[DFT-r2SCAN] YSb3O9 in P21/m: self-trapped hole (STH) binding energy = 0.936 eV, depth of the hole polaron level = 1.98 eV
[DFT-r2SCAN] trigonal Mg2Mn2Nb2O9 in P-3c1, (01-14)-oriented surface: surface energy σ = 1.15 J m⁻²
[DFT-r2SCAN] cubic Sr24Hf3SiO32 in Pm-3m: bulk modulus B = 96 GPa
[DFT-r2SCAN] tetragonal Nb3S2 in I4/mmm, (001)-oriented surface: electron work function = 4.12 eV
[DFT-r2SCAN] tetragonal MgIrIn4 in I4/mcm, (100)-oriented surface (remark: on (100), C next to Ir and Mg, H to Ir): r2SCAN final-state (FS) energy of CH4 split into neighbouring adsorbates = 0.58 eV
[RPBE] Co4Zn in I4/m, (310) surface: ΔE_H (RPBE) = -0.43 eV, OH adsorption energy (RPBE) = -0.27 eV, RPBE adsorption energy of H relative to that of OH = -0.16 eV
[DFT-r2SCAN] CdAl4As4S in Cm: density = 3.96 g cm⁻³, cohesive energy = 3.58 eV/atom
[r²SCAN+rVV10] orthorhombic Cd2ZnTe2Se in Cmc2_1, neutral vacant Cd site: total magnetic moment change ΔM upon vacancy formation = 0.00 Bohr magnetons